Computed values

Within rev-vdW-DF2, beta-brass (CuZn) (Pm-3m, #221) is found to have a density of states N(E) averaged over approximately EF ± 0.4 eV of 0.249 states/eV per atom. Ca2AuCuP2 (P-6m2) (-0.5% biaxial strain in the (10-10) plane) was studied in r²SCAN (remark: without LO-TO splitting), where its highest phonon wavenumber at q = 0 (without LO–TO splitting) equals 293 cm⁻¹.